{"formula": "first transition state (TS1) for breaking the Si-N bond of the Si3N4 model cluster SiF3-NHSiH3 with HF2⁻(aq)", "case": "6 further explicit waters, etchant at 1 mol/L, associative path; at this point: Si-O forms", "xc": "B3LYP-D4/C-PCM", "remark": "the vibrations don't confirm a saddle", "Si–N distance to the leaving group [angstrom]": 1.663, "imag. freq. (abs. value) [1/cm]": 18, "Si-O distance (forming bond) [angstrom]": 3.370, "∠(incoming group···central atom–leaving group) [deg]": 75}
{"formula": "2nd intermediate of HF with H3O⁺ cleaving the Si–N bond of SiF3–NHSi(NH2)3 (cluster model, silicon nitride) in aqueous solution", "case": "3 further explicit waters, etchant at 1 mol/L, its parts already together, associative path; at this point: adduct", "xc": "B3LYP-D4/C-PCM", "Si–N distance to the leaving group [angstrom]": 1.925}
{"formula": "the intermediate in the aqueous cleavage of the Si-N bond of Si(NH2)2(OH)-NH2 (a cluster model of silicon nitride) by HF2⁻ with NH4⁺", "case": "3 further explicit waters, etchant at 1 mol/L, its parts already together, associative path; at this point: adduct", "xc": "B3LYP-D4/C-PCM", "Si–N distance to the leaving group [angstrom]": 2.010, "interatomic distance between Si and F in the new bond [angstrom]": 1.722, "new bond–leaving group bond angle [deg]": 179}
{"formula": "seventh transition state in the aqueous cleavage of the Si-N bond of Si(NH2)F2-N(SiH3)2 (a cluster model of silicon nitride) by water (helped by NH3)", "case": "3 further explicit waters, etchant at 1 mol/L, associative path; at this point: Si-N breaks", "xc": "B3LYP-D4/C-PCM", "Si–N distance to the leaving group [angstrom]": 2.540, "imag. freq. (abs. value) [1/cm]": 83}
{"formula": "the third transition state in the aqueous cleavage of the Si-N bond of Si(OH)3-NHSi(OH)3 (a cluster model of silicon nitride) by water (helped by NH3)", "case": "3 further explicit waters, etchant at 1 mol/L, associative path; at this point: Si-N breaks", "xc": "B3LYP-D4/C-PCM", "Si–N distance to the leaving group [angstrom]": 2.414, "imag. freq. (abs. value) [1/cm]": 157}
{"formula": "first intermediate (INT1) of NH3-promoted hydrolytic Si–N scission in the SiN_x model cluster Si(NH2)(OH)2-NHSiH3 in water", "case": "3 further explicit waters, etchant at 1 mol/L, associative path; at this point: adduct", "xc": "B3LYP-D4/C-PCM", "Si–N distance to the leaving group [angstrom]": 1.743}
{"formula": "second intermediate in the aqueous cleavage of the Si-N bond of Si(CH3)2(NH2)-NHSiH3 (a cluster model of SiCN) by H3PO4 with H3O⁺", "case": "3 further explicit waters, etchant at 1 mol/L, its parts already together, associative path; at this point: adduct", "xc": "B3LYP-D4/C-PCM", "Si–N distance to the leaving group [angstrom]": 2.043, "interatomic distance between Si and O in the new bond [angstrom]": 1.706, "new bond–leaving group bond angle [deg]": 85}
{"formula": "TS of the silylation SiH3N(CH3)2(g) + Si2Cl6(g) → SiH3SiCl3(g) + SiCl3N(CH3)2(g)", "case": "singlet-state reaction", "xc": "ωB97X-D3(BJ)", "Si-N distance (forming bond) [angstrom]": 1.82, "Mayer bond order of the incipient Si···N bond": 0.89}
{"formula": "Si(NHSiH3)(NH2)2-NHSiH3 cluster model of silicon nitride at the fourth transition state of its aqueous Si-N bond cleavage by H2F3⁻", "case": "3 further explicit waters, etchant at 1 mol/L, associative path; at this point: H transfer", "xc": "B3LYP-D4/C-PCM", "Si–N distance to the leaving group [angstrom]": 1.886, "imag. freq. (abs. value) [1/cm]": 844}
{"formula": "the third transition state in the aqueous cleavage of the Si-N bond of Si(OSiH3)2(NH2)-NHSiH3 (a cluster model of silicon oxynitride) by two HF", "case": "3 further explicit waters, etchant at 1 mol/L, its parts already together, associative path; at this point: Si-F forms", "xc": "B3LYP-D4/C-PCM", "Si–N distance to the leaving group [angstrom]": 1.927, "imag. freq. (abs. value) [1/cm]": 63, "Si-F distance (forming bond) [angstrom]": 2.676, "∠(incoming group···central atom–leaving group) [deg]": 93}
{"formula": "TS4 of Si-N bond breaking in Si(NHSiH3)2(NH2)-NHSiH3 (SiN_x cluster model) by H2O with NH3 assistance in water", "case": "3 further explicit waters, etchant at 1 mol/L, associative path; at this point: H transfer", "xc": "B3LYP-D4/C-PCM", "Si–N distance to the leaving group [angstrom]": 2.040, "imag. freq. (abs. value) [1/cm]": 684}
{"formula": "second transition state (TS2) of H3O⁺-assisted hydrolytic cleavage of the Si–N bond in the Si3N4 cluster model Si(NH2)3–NH2 in water", "case": "6 further explicit waters, etchant at 1 mol/L, associative path; at this point: H transfer", "xc": "B3LYP-D4/C-PCM", "Si–N distance to the leaving group [angstrom]": 2.045, "imag. freq. (abs. value) [1/cm]": 335}
{"formula": "the second intermediate in the aqueous cleavage of the Si-N bond of Si(NHSiH3)F2-NHSiH3 (a cluster model of silicon nitride) by HF2⁻ with NH4⁺", "case": "3 further explicit waters, etchant at 1 mol/L, its parts already together, associative path; at this point: adduct", "xc": "B3LYP-D4/C-PCM", "Si–N distance to the leaving group [angstrom]": 1.707}
{"formula": "TS1 for NH3-assisted Si–N hydrolysis of SiH(OH)2-NHSiH3 (Si3N4 cluster model) in water", "case": "3 further explicit waters, etchant at 1 mol/L, associative path; at this point: Si-O forms and H transfer", "xc": "B3LYP-D4/C-PCM", "Si–N distance to the leaving group [angstrom]": 1.758, "imag. freq. (abs. value) [1/cm]": 806, "Si-O distance (forming bond) [angstrom]": 1.907, "∠(incoming group···central atom–leaving group) [deg]": 87}
{"formula": "second transition state of water-phase Si-N scission in the silicon nitride model Si(OH)3-NHSi(OH)3 by a H3PO4/H3O⁺ etchant", "case": "3 further explicit waters, etchant at 1 mol/L, its parts already together, associative path; at this point: Si-N breaks", "xc": "B3LYP-D4/C-PCM", "Si–N distance to the leaving group [angstrom]": 2.477, "imag. freq. (abs. value) [1/cm]": 122}
{"formula": "transition state 2 of the Si(NH2)(OH)2-NH2 + H2F3⁻ reaction in water (Si-N cleavage, silicon nitride cluster model)", "case": "3 further explicit waters, etchant at 1 mol/L, associative path; at this point: Si-N breaks and H transfer", "xc": "B3LYP-D4/C-PCM", "Si–N distance to the leaving group [angstrom]": 2.965, "imag. freq. (abs. value) [1/cm]": 127}